DFT results

Within r2SCAN+rVV10, the V(001)/P4mm-PbZr₀.₅Ti₀.₅O₃(001)/V(001) junction in short circuit (17 cation planes thick, ending in (Zr,Ti)O2, ordered alloy, bcc V strained to fit the film, abrupt single-domain model) (remark: not checked against measurements) is found to have a bulk value of the average out-of-plane cation–anion polar shift of 0.42 Å.
Within r2SCAN+rVV10, a zero-bias junction of w-Al₀.₆₇Sc₀.₃₃N(0001) with Ti-terminated TiN(111) on both sides (8 cation planes thick, ordered alloy with zigzag chains of the rarer cation, rock-salt TiN strained to fit the film, single domain, with Mg in place of all the outermost cations at its top interface, polarized away from the top interface) (remark: not checked against measurements) is found to have a bulk value of the average out-of-plane cation–anion polar shift of 0.50 Å.
the Mo/o-Hf₀.₅Zr₀.₅O₂/Mo stack in short circuit ((001)-oriented Pca2_1 film, (110)-oriented metal) (8 cation planes thick, ordered alloy, bcc Mo strained to fit the film, single domain, polarization counted from cubic fluorite, with Sn in place of all the outermost cations at its top interface, polarized away from the top interface) was studied in r2SCAN+rVV10 (remark: not checked against measurements), where its bulk value of the average out-of-plane cation–anion polar shift equals 0.29 Å.
Within r2SCAN+rVV10, a shorted capacitor of wurtzite GaN (0001) between RuO2-ended SrRuO3(001) electrodes (8 cation planes thick, cubic perovskite SrRuO3 strained to fit the film, single domain) (remark: not checked against measurements) is found to have a bulk value of the average out-of-plane cation–anion polar shift of 0.64 Å.
Within r2SCAN+rVV10, a shorted MIM capacitor with a wurtzite AlN(0001) dielectric and Pt(111) electrodes (8 cation planes thick, fcc Pt strained to fit the film, single domain, with 1/3 O added for each outermost cation at its top interface, polarized away from the top interface) (remark: not checked against measurements) is found to have a bulk value of the average out-of-plane cation–anion polar shift of 0.59 Å.